crystal; space group; functional; remark; formation energy [eV per atom]
Ti2Nb2SeS; Imma, orthorhombic; vdW-DF3-opt2; -; -0.89
FeAuNi; I4mm, tetragonal; BLYP; -; 0.07
AuAgCu2; I4/mmm, tetragonal; DFT-HSE06; doubtful: it includes the strain energy of another functional's geometry; -0.02
VZn2Al; P4/mmm, tetragonal; PET-OMAD-S (machine-learned potential); -; -0.17